Calculated properties

We ran DFT (PBE) on LuNiFeO4 (space group R3m) (+1.2% biaxial strain in the (0001) plane) and found that its volume per atom is 11.9 Å³ per atom.

When Ge5Si (space group P3m1) (+2% biaxial strain in the (0001) plane) is calculated with DFT (PBEsol), the softest optical mode frequency at q = 0 (negative if unstable) is 54.95 cm⁻¹.